First-principles data

According to RPBE, a neutral O vacancy (next to 6 Mg) in Mg5CdO6 in C2/m (36-atom cell, from the pure elements) (remark: doubtful: it includes the strain energy of another functional's geometry) has an energy of formation of 6.37 eV. According to PBE, a neutral Ge vacancy (site 5 of 6) in Ge5Si in #146 (24-atom simulation cell, Si-rich chemical potentials) (remark: doubtful) has an energy of formation of 2.25 eV.